First-principles data

r²SCAN predicts that TlNb12WO33 in Pmmm has a bulk modulus of 74 GPa.